DFT results

isolated Ti adatom on Ag(111) by r²SCAN+rVV10 (remark: this method missed its lab check on metal adatoms) → adatom adsorption energy E_ads (gas-phase atom as zero, negative if bound) -2.548 eV
a-InGaZnO (In:Ga:Zn = 2:2:1), In atom (bonded to 5 O; 3.47 Å from the defect) at interstitial H (charge -1; as a hydroxyl; nearest metals Ga at 2.4 Å, In at 2.4 Å, Zn at 2.5 Å, Zn at 2.7 Å and In at 3.1 Å) by HSE06 on r²SCAN geometries (remark: such values missed their lab check, which had only other elements; a learned potential made the glass; metals trap two of the electrons, and in HSE06 such forms are almost never as stable as charge +1; includes a lasting rearrangement of the glass) → C_Q(¹¹⁵In) -265 MHz